Calculations on Zr [P63/mmc] (tensile loading in the [2-1-10] direction, uniaxial stress state) with r²SCAN yield a transverse strain (along [0001], at 6.2% tensile strain) of -2.2 % and a transverse strain (along [0001], at 7.5% tensile strain) of -2.9 %.